Computed values

With r2SCAN+rVV10, we obtain for Sn3CdO4 [No. 99] (remark: doubtful) a hole mass (harmonic mean over directions) of 0.865 m_e.
With r²SCAN, we obtain for TiGeSiO6 [No. 3] (uniaxial strain ∥ [001]: -1.2%) a hole mass (harmonic mean over directions) of 2.466 m_e, an energy relative to the unstrained cell of 0.583 meV/atom and a uniaxial stress, positive in tension of -0.918 GPa.
With PBE+D3(BJ), we obtain for NaPF4 [No. 63] a hole mass (harmonic mean over directions) of 3.040 m_e.
Calculations on PbSb2O6-type SrSb2O6 [P-31m] with PBE+D3(BJ) (remark: doubtful) yield a hole mass (harmonic mean over directions) of 3.928 m_e.
With DFT-LDA, we obtain for ZnMg2O3 [No. 164] ((0001) in-plane biaxial strain of +3%, no out-of-plane cell relaxation) a hole mass (harmonic mean over directions) of 1.109 m_e, an energy relative to the unstrained cell of 21.53 meV/atom and a mean in-plane stress, positive in tension of 11.89 GPa.
Calculations on YSc2N3 [C2/m] with GLLB-SC yield a hole mass (harmonic mean over directions) of 0.439 m_e.
With r²SCAN, we obtain for Ti2ZrHfO8 [No. 12] ((100) in-plane biaxial strain of +1%, no out-of-plane cell relaxation) a hole mass (harmonic mean over directions) of 1.984 m_e, an energy relative to the unstrained cell of 3.550 meV/atom and a mean in-plane stress, positive in tension of 5.283 GPa.
Calculations on ZnHgS2 [No. 8] ((001) in-plane biaxial strain of +1.6%, no out-of-plane cell relaxation) with GGA-PBEsol yield a hole mass (harmonic mean over directions) of 0.142 m_e.
Calculations on high-temperature clinoenstatite (MgSiO3) [No. 15] ((001) plane strained biaxially by +1.5%) with GGA-PBE yield a hole mass (harmonic mean over directions) of 3.605 m_e, an energy relative to the unstrained cell of 2.641 meV/atom and a mean in-plane stress, positive in tension of 2.487 GPa.
Calculations on Si2GeO6 [No. 21] (uniaxial strain ∥ [100]: +0.8%) with GGA-PBE (remark: doubtful) yield a hole mass (harmonic mean over directions) of 2.857 m_e.
Calculations on AlGaInN3 [No. 44] ((001) plane strained biaxially by +3.6%) with r²SCAN yield a hole mass (harmonic mean over directions) of 0.437 m_e, an energy relative to the unstrained cell of 20.13 meV/atom and a mean in-plane stress, positive in tension of 7.090 GPa.
With r²SCAN, we obtain for vacancy-ordered double perovskite PtK2Br6 (remark: doubtful) a hole mass (harmonic mean over directions) of 1.104 m_e.
Calculations on LaHO2 [P21/m] (-4.5% biaxial strain in the (001) plane) with GGA-PBEsol yield a hole mass (harmonic mean over directions) of 3.171 m_e, an energy relative to the unstrained cell of 27.78 meV/atom and a mean in-plane stress, positive in tension of -7.697 GPa.
With rev-vdW-DF2, we obtain for Si2O3H2 [No. 148] (uniaxial strain ∥ [0001]: -1.2%) (remark: doubtful) a hole mass (harmonic mean over directions) of 6.361 m_e.
Calculations on TiZrBa2O6 [No. 38] ((001) plane strained biaxially by +3%) with GGA-PBE (remark: doubtful) yield a hole mass (harmonic mean over directions) of 1.323 m_e.
Calculations on Ti3PbSr2O9 [No. 123] (at 16 GPa) with GGA-PBE (remark: doubtful) yield a hole mass (harmonic mean over directions) of 1.380 m_e.